Simulation summary

With a mean-field microkinetic model on RPBE//rev-vdW-DF2 (worse than guessing on published processes), we obtain for Ir growth on Ir(211) by thermal ALD with alternating (EtCp)Ir(cod) and H₂O pulses (doses: 10 Pa for 2 s then 100 Pa for 10 s, with 5 s purges, cod: 1,5-cyclooctadiene) (remark: this model missed its lab check; every site acts as a step edge in the model; the precursor already loosens a ligand as it lands; the model has no sink for the precursor's carbon, so any that stays limits growth; no growth of Ir; that may be false, as this functional puts deposition too far uphill) a net growth per cycle of iridium at a deposition temperature of 300 °C of 0.014 atoms/nm².